Computed values

crystal, space group, case, functional, remark, result
AlPSiS, P3m1, "sheet, 1 layer", LDA, -, electron effective mass 0.87 m_e
TaNb7N5 (tantalum niobium nitride), "Amm2, #38", "neutral Nb vacancy (V_Nb) (site 3 of 4), 26-atom host supercell, chemical potentials taken from the elemental phases", PBEsol, -, formation energy 2.37 eV
CrAu2 intermetallic, "I4/mmm, #139", -, PBEsol, -, density of states within about 0.4 eV of the Fermi level 0.688 states/eV per atom; largest spin moment on one atom 3.342 μB
V2Ir9Zn intermetallic, "P4/mmm, #123", -, HSE06, -, density of states within about 0.4 eV of the Fermi level 0.536 states/eV per atom
RuI3, R-3, "sheet, 2 layers", rVV10, -, work function 5.45 eV
CsRbOsO4, I-4, -, HSE06, -, calculated widest gap near the Fermi level 2.740 eV; calculated gap between filled and empty levels 2.740 eV
MoP (molybdenum phosphide), "P3m1, #156", "Ca substitutional on Mo (Ca_Mo), 1/18 substitution", r2SCAN+SOC, doubtful: it includes the strain energy of another functional's geometry, substitution energy 1.54 eV
Ta7BiGa4C4 (tantalum bismuth gallium carbide), "P-6m2, #187", middle dopant pair, HSE06, -, density of states within about 0.4 eV of the Fermi level 0.307 states/eV per atom